First-principles data

the reaction Ti(N(CH3)2)4(g) + Al(CH3)3(g) → TiAl(s) + 4 HCN(g) + 1/2 H2(g) + 7 CH4(g) / CCSD(T) with measured sublimation enthalpies and rev-vdW-DF2's formation energy of the solid / reaction enthalpy ΔH at T = 298 K: 2.39 eV